{"formula": "(0001)-oriented wurtzite-phase ZnO, surface-hydroxylated to 5.6 bridging OH groups/nm²", "case": "surface Zn atom (bonded to 4 O; 1.3 Å below the adsorbate-free surface's top heavy atom; Zn-O 1.95 to 2.11 Å; one of 2 alike) beside the adsorbed product of the step O-H* + O-GaMe2* → (O)2GaMe* + CH4 (earlier: GaMe3 binds at O-H and loses Me as CH4), θ = 0.92 nm⁻²", "xc": "PBEsol ΔSCF on r²SCAN+rVV10 geometries", "remark": "its lab check passed, but had no case like this; the slab has an unscreened polarization field; the slab's own field lowers the top's lines by roughly 0.2 eV against the substrate's; the product may have lower forms", "Zn 2p3/2 relative binding energy (substrate line set to zero) [eV]": 0.50}
{"formula": "Si0.5Ge0.5(100) with all dimers as OH–Si–Ge–H, alternating in orientation along the row", "case": "Zn atom (in C2H5Zn; bonded to C, and to O of the surface) of the adsorbed product of the step O-H* + ZnEt2 → O-ZnEt* + C2H6, θ = 0.82 nm⁻²", "xc": "HSE06 ΔSCF on r²SCAN+rVV10 geometries", "remark": "not checked against measurements; one random arrangement of the alloy; the product may have lower forms", "Zn 2p3/2 core-level shift vs. Zn bonded to 2 C in gas-phase diethylzinc [eV]": -0.81}